Q: What does MACE-MPA-0 (machine-learned potential) give for tetragonal copper cadmium germanium selenide (-2.4% uniaxial strain along [110])?
A: The E(ε) − E(0) is 2.652 meV atom⁻¹ and the tension-positive uniaxial stress is -1.463 GPa.

Task: estimate the PET-MAD-S 1.6 (machine-learned potential) result for chromium gallium carbide MAX phase (-3% biaxial strain in the (0001) plane).
Answer: E(ε) − E(0) 24.23 meV atom⁻¹ and mean biaxial stress (tension positive) -12.23 GPa